First-principles data

- TiSi₂(001) (Strukturbericht C54, clean surface), C atom (bonded to H, 2 C and Ru; one of 4 alike) of intact adsorbed RuCp2, at a coverage of 0.64/nm²: r2SCAN ΔSCF on r2SCAN+rVV10 geometries (remark: not checked against measurements; the thin slab distorts; the surface is metastable, as it has a lower form; partly dissociated, with a bond stretched by over 18%) core-level C 1s binding-energy shift (relative to C bonded to H, 2 C and Ru in gaseous RuCp2, after adding the adsorbate-free surface's work function) -1.46 eV, initial-state part of the C 1s shift (relative to C bonded to H, 2 C and Ru in gaseous RuCp2, after adding the adsorbate-free surface's work function) 0.72 eV, final-state (screening) part of the C 1s shift (relative to C bonded to H, 2 C and Ru in gaseous RuCp2, after adding the adsorbate-free surface's work function) -2.18 eV
- gaseous Te(SiH3)2⁺, doublet, cation of: bis(silyl)tellurium: ωB97X-D3(BJ) Te-Si distance (center to ligand) 2.544 Å, Si-Te-Si angle 90 degrees
- hydroxylated m-HfO₂(1̄11) surface (OH coverage: 2.3 nm⁻² terminal, 2.3 nm⁻² bridging), band of the torsion of OH bonded to Hf (3 modes per cell), cell covering 1.3 square nanometres: r2SCAN+rVV10 share of the named motion in the band 70 %
- sub-stoichiometric tetragonal HfO₂ (P42/nmc) with 6.25% uncompensated vacancies on O sites, Hf₃₂O₆₀ cell at its equilibrium lattice parameters: DFT (LDA) (remark: the same calculation in r2SCAN+rVV10 missed its lab check; the tetragonal cell is distorted, and is tetragonal only on average) energy relative to the polar Pca21 phase 45.2 meV per formula unit
- a-In–Ga–Zn–O with cation ratio In:Ga:Zn = 2:1:1, O atom (neighbours Ga at 1.86 Å (which has 5 O), Ga at 1.93 Å (5 O), In at 2.16 Å (4 O); 3.34 Å from the defect) at an O vacancy (charge +1; the missing O was bonded to 2 In and 1 Ga; nearest metals In at 1.9 Å, Ga at 2.2 Å, In at 2.2 Å, Zn at 3.8 Å and In at 3.9 Å): LAK on r2SCAN geometries (remark: a learned potential made the glass; this form is never the stable one in HSE06) net s spin on the atom (in its PAW sphere) 0.003 electrons, net p spin on the atom (in its PAW sphere) 0.048 electrons
- electron-induced dipolar dissociation of gaseous ZrO(OH) into O⁻ and Zr(OH)⁺: B2GP-PLYP-D3(BJ)//ωB97X-D3(BJ) (remark: not checked against measurements) thermochemical threshold energy at 0 K 12.60 eV
- a-In–Ga–Zn–O with cation ratio In:Ga:Zn = 1:4:1, Ga atom (bonded to 4 O; 3.33 Å from the defect) at an O vacancy holding two H (charge +2; as one H on metal and a hydroxyl; the missing O was bonded to 1 In and 2 Ga; nearest metals Ga at 1.6 Å, Ga at 2.0 Å, In at 2.6 Å, Ga at 3.2 Å and Ga at 3.3 Å): DFT (r2SCAN) (remark: such values missed their lab check; a learned potential made the glass) quadrupole coupling C_Q of ⁷¹Ga 16.4 MHz, field-gradient asymmetry η 0.52
- gaseous Ga2(tmeda)(Me)6, from the crystal with space group P21/c, 2 formula units per primitive cell: rev-vdW-DF2 dipole moment 0.38 D, lowest harmonic wavenumber 9 cm-1, mean Ga-C bond length 1.997 Å, mean Ga-N bond length 2.241 Å
- Ru (P6₃/mmc), under [0001] uniaxial compressive stress: DFT (r2SCAN) transverse strain (along [2-1-10], at 12% compressive strain) 5.3 %, transverse strain (along [2-1-10], at 14% compressive strain) 7.0 %, transverse strain (along [2-1-10], at 16% compressive strain) 9.1 %, transverse strain (along [2-1-10], at 18% compressive strain) 12.3 %
- gaseous Ge(OH)(Me-amd)⁺, doublet, cation of: (N,N'-dimethylacetamidinato)(hydroxo)germanium: ωB97X-D3(BJ) Hirshfeld charge on the Ge atom 0.63 e, Hirshfeld charge on the hydroxo ligand -0.07 e, Hirshfeld charge on the N,N'-dimethylacetamidinato ligand 0.44 e, Hirshfeld spin population on the Ge atom 0.64, Hirshfeld spin population on the hydroxo ligand 0.15, Hirshfeld spin population on the N,N'-dimethylacetamidinato ligand 0.20
- amorphous InGaZnO₄ generated with a cooling rate of 270 K/ps, O atom (bonded to 1 Ga and 2 Zn; 2.48 Å from the defect) at interstitial H (charge +1; as a hydroxyl; nearest metals Ga at 2.4 Å, In at 2.6 Å, In at 2.8 Å, Zn at 2.9 Å and Ga at 3.1 Å): HSE06 on r2SCAN geometries (remark: such values missed their lab check; a learned potential made the glass) quadrupole coupling C_Q of ¹⁷O 4.82 MHz
- gas-phase ion-pair formation e⁻ + AlMe2(O2CH) → AlMe2⁺ + O2CH⁻ + e⁻: CCSD(T)//ωB97X-D3(BJ) (remark: not checked against measurements) thermochemical threshold energy at 0 K 8.78 eV
- Ir on Ta(100) in pseudomorphic registry: r2SCAN+rVV10 (remark: this method missed its lab check on wetting) energy per atom to add monolayer 1 from the unstrained bulk metal (negative if it wets) -1.33 eV, energy per atom to add monolayer 2 from the unstrained bulk metal 1.06 eV, energy per atom to add monolayer 3 from the unstrained bulk metal 0.37 eV, change in surface energy from the first monolayer, against the bulk metal -1.97 J/m², binding energy per atom of the first monolayer against free atoms (positive if bound) 8.91 eV, energy per atom to bury the first monolayer under the substrate's top layer 0.53 eV
- dried amorphous SiO₂ surface with strained, exposed Si and a free OH density of 1.4 nm⁻², C atom (in C5HF6O2; bonded to 3 F and C; C-F 1.33 to 1.35 Å, C-C 1.55 Å) of reacted hexafluoroacetylacetone (enol) (split into C5HF6O2 (on Si) and H (on O)), at a coverage of 0.69/nm²: r2SCAN ΔSCF on r2SCAN+rVV10 geometries (remark: not checked against measurements; one small patch, and a learned potential made the glass; the surface is metastable, as it has a lower form; other products may be lower) core-level C 1s binding-energy shift (relative to C bonded to 3 F and C in gaseous Hhfac, 1.34, 1.34, 1.34 and 1.52 Å from its heavy neighbours) -1.11 eV, initial-state part of the C 1s shift (relative to C bonded to 3 F and C in gaseous Hhfac, 1.34, 1.34, 1.34 and 1.52 Å from its heavy neighbours) -0.40 eV, final-state (screening) part of the C 1s shift (relative to C bonded to 3 F and C in gaseous Hhfac, 1.34, 1.34, 1.34 and 1.52 Å from its heavy neighbours) -0.71 eV
- bare TiN(100), reaction RuCp2 → C10H9Ru* + H* (by C-H scission, on the surface's metal atoms; RuCp2 = bis(cyclopentadienyl)ruthenium) at a full inhibitor layer of trimethoxy(propyl)silane (bound by Si(nPr)(OMe)3 → SiC5H13O2* + CH3O*; 1.7 per nm²), 1.78 nm² cell, gas at 10 Pa: transition-state theory on r2SCAN+rVV10 (remark: not checked against measurements; assumes that the H is carried off; no saddle was found; the products lie above the transition state; with estimated vibrations) log10 of the net rate per site in s⁻¹, ignoring competing reactions (150 °C) -19.5, log10 of the net rate per site in s⁻¹, ignoring competing reactions (250 °C) -15.5, log10 of the net rate per site in s⁻¹, ignoring competing reactions (350 °C) -12.8
- oxygen interstitial (O_i) in amorphous In-Ga oxide with In:Ga = 1:1, at a site where it rests at charge 0 as a peroxide ion, with O bonded to In at 2.24 Å, In at 2.39 Å, In at 2.63 Å, and O bonded to In at 2.13 Å, In at 2.17 Å, Ga at 2.34 Å: hybrid DFT (HSE06) (remark: a learned potential made the glass; not checked against measurements, and a related check on crystals missed; a single hole may be bound too weakly; one site in one model; a lower form of another sort isn't counted) effective correlation energy U -0.93 eV
- near-interfacial oxygen vacancy in the Al₂O₃/Al₀.₂₅Ga₀.₇₅N(0001) system, interface 2 between Al₀.₂₅Ga₀.₇₅N (N face, (0001̄)) and amorphous Al₂O₃, 1.7 Å into the Al₂O₃, 3 Al nearest neighbours: DFT (r2SCAN) (remark: one site in one model; the defect moves or rebonds away from this site; a lower structure may be missing; the same calculation in HSE06 missed its lab check) transition level above valence band of Al0.25Ga0.75N (+2/0) 1.93 eV
- Si, Ge–Co defect pair (Ge_Si–Coᵢ), charge +1, spin 1, about C2v symmetry: PBEsol on HSE06 geometries net spin on all the Co atoms 1.31 electrons, net spin on all the Ge atoms 0.01 electrons, net spin on all the Si atoms 0.68 electrons
- a shorted capacitor of tetragonal (P4mm) BaTiO3 (001) between RuO2-ended SrRuO3(001) electrodes, 17 cation planes thick, ending in BaO, cubic perovskite SrRuO3 strained to fit the film, abrupt single-domain model, with Pb in place of all the outermost cations at its top interface, polarized away from the top interface: RPBE on r2SCAN+rVV10 geometries (remark: the same calculation in HSE06 missed its lab check; a band edge is near the Fermi level in r2SCAN+rVV10, so carriers may spill into the film) electron barrier (interface that the polarization points away from) 0.74 eV, electron barrier (interface that the polarization points toward) 0.09 eV, hole barrier (interface that the polarization points away from) 1.16 eV, hole barrier (interface that the polarization points toward) 1.80 eV
- zinc-blende SiGe (F-43m), Ga on Si's site next to a vacancy of Si, an ordered alloy, net spin 1 μB at charge 0 and 0 μB at charge -1: DD-r2SCAN (remark: the same atoms are lower as another defect; the spin is unsure; may be a broken-symmetry spin state) mass-weighted displacement ΔQ between the charge states (0/-1) 2.28 amu^½ Å, largest displacement of an atom between the charge states (0/-1) 0.20 Å
- gas-phase electron-impact dissociative ionization NbH₃ + e⁻ → H⁺ + NbH₂ + 2e⁻: PBE0-D3(BJ)//ωB97X-D3(BJ) (remark: not checked against measurements; a structure keeps a stray imaginary mode) thermochemical threshold energy at 0 K 16.26 eV
- β-Si₃N₄(0001) (6.0 NH₂/nm², 6.0 NH/nm²), surface N atom (bonded to H and Si, and to Si of the adsorbate; 0.1 Å below the adsorbate-free surface's top heavy atom) beside the adsorbed product of the step N-H* + N-SiH(NMe2)2* → (N)2SiH(NMe2)* + HNMe2 (earlier: SiH(NMe2)3 binds at N-H and loses NMe2 as HNMe2), at a coverage of 0.67/nm²: HSE06 ΔSCF on r2SCAN+rVV10 geometries (remark: its lab check passed, but had no case like this; the product may have lower forms) core-level N 1s binding energy (from the vacuum level of the adsorbate-free surface, calibrated to one measured line) 401.13 eV, core-level N 1s binding-energy shift (relative to the substrate's own line) 0.69 eV
- benzaldehyde adsorbed on bare Mo(110), 0.89 intact molecules per nm²: r2SCAN+rVV10 net Bader charge on the adsorbate -1.69 e, work function change on adsorption -0.62 eV
- the gas-phase dissociation Ru(EtCp)Me(CO) → Ru(EtCp)Me + CO: B2GP-PLYP-D3(BJ)//ωB97X-D3(BJ) (remark: not checked against measurements) bond dissociation energy at 0 K 2.13 eV